DFT results

Task: estimate the DD-PBE0 on HSE06 geometries result for an Y_Zr-Y_Zr pair in monoclinic zirconia (#14) (charge -1, spin 1/2, about C1 symmetry, nucleus: O with 1 Zr at 2.12 Å and 2 Y at 2.27 to 2.34 Å, with the most spin) (remark: this charge is never the stable one).
Answer: ¹⁷O isotropic hyperfine coupling constant -37.0 MHz, anisotropic part b of the ¹⁷O hyperfine interaction (A∥ = a_iso + 2b) -120 MHz, ¹⁷O quadrupole coupling constant -15.0 MHz and Voronoi atomic spin population ρ 0.822 electrons

Task: estimate the hybrid DFT (HSE06) result for Ti on Hf's site next to interstitial N in monoclinic HfO2 (P21/c) (charge +2, spin 1/2, about C1 symmetry, nucleus: O with 4 Hf at 2.08 to 2.26 Å, 2.46 Å from the atom with the most spin).
Answer: ¹⁷O isotropic hyperfine coupling constant -10.6 MHz, anisotropic part b of the ¹⁷O hyperfine interaction (A∥ = a_iso + 2b) -2.87 MHz, ¹⁷O quadrupole coupling constant -1.15 MHz, η 0.45, Voronoi atomic spin population ρ 0.015 electrons and s-projected spin magnetization within the atom's PAW sphere 0.001 electrons

Task: estimate the PBEsol on HSE06 geometries result for C on Al's site next to Y on Al's site in α-Al2O3 (R-3c) (charge 0, spin 1/2, about C1 symmetry, nucleus: O with 1 C at 1.38 Å, 2 Al at 1.94 to 2.17 Å and 1 Y at 2.29 Å, 1.38 Å from the atom with the most spin).
Answer: ¹⁷O isotropic hyperfine coupling constant -10.9 MHz, anisotropic part b of the ¹⁷O hyperfine interaction (A∥ = a_iso + 2b) -14.5 MHz, ¹⁷O quadrupole coupling constant -8.62 MHz and Voronoi atomic spin population ρ 0.082 electrons